Y2Au6Al3 (R-3c) was studied in r2SCAN, where its density of states at the Fermi level equals 0.40 per eV per atom.
Within r2SCAN, YZn2Sn2 (Cmcm) (remark: metallic, and in good metals electrons carry most of the heat) is found to have a bulk modulus divided by modulus of rigidity of 1.81, a longitudinal speed of sound of 4.12 km s⁻¹, a shear-wave speed cs of 2.33 km s⁻¹, a vm of 2.59 km s⁻¹, a ΘD of 278 K and a minimal lattice thermal conductivity (k_min) of 0.64 W/(m·K).